Computed values

With HSE06 on r2SCAN geometries, we obtain for a Zn atom (bonded to 4 O; 3.52 Å from the defect) at an O vacancy holding one H (charge -1; as H on metal; the missing O was bonded to 3 In and 1 Zn; nearest metals Zn at 1.7 Å, In at 2.0 Å, In at 2.3 Å, In at 2.3 Å and Zn at 3.0 Å) in glassy InGaZnO4 (remark: such values missed their lab check; a learned potential made the glass; it may ionize in a larger cell; metals trap two of the electrons, and in HSE06 such forms are almost never as stable as charge +1) a quadrupole coupling C_Q of ⁶⁷Zn of 48.4 MHz.